Calculated properties

1. SiO2 in P3121, α-quartz structure, in shear on (10-11) along [-12-10], other stresses relaxed: r2SCAN (remark: the indices depend on the axes' setting, which may be turned 180° about c from the usual one) volume change (at 1.4% shear strain) -0.1 %, volume change (at 3.5% shear strain) -0.3 %, volume change (at 7% shear strain) -1.2 %, volume change (at 10.5% shear strain) -2.4 %, volume change (at 14% shear strain) -3.8 %, volume change (at 17.5% shear strain) -5.3 %
2. pristine Mo(110), Cl atom (bonded to 3 Mo of the surface) of reacted AlMe2Cl (split into C2H6Al (on Mo) and Cl (on Mo)), coverage 0.89 per nm²: r2SCAN ΔSCF on r2SCAN+rVV10 geometries (remark: not checked against measurements; other products may be lower) core-level Cl 2p3/2 binding-energy shift (relative to Cl bonded to Al in gaseous AlMe2Cl, after adding the adsorbate-free surface's work function) -1.29 eV, initial-state part of the Cl 2p3/2 shift (relative to Cl bonded to Al in gaseous AlMe2Cl, after adding the adsorbate-free surface's work function) 2.06 eV, final-state (screening) part of the Cl 2p3/2 shift (relative to Cl bonded to Al in gaseous AlMe2Cl, after adding the adsorbate-free surface's work function) -3.35 eV